Q: What does HSE06@PBE give for monoclinic S3 Se3 Sn8 Te2 (Pm, No. 6)?
A: The calculated lowest direct bandgap is 0.921 eV.

Task: estimate the GLLB-SC result for a 2D slab of Bi1 Ge1 Sb1 Te4.
Answer: calculated lowest direct bandgap 0.906 eV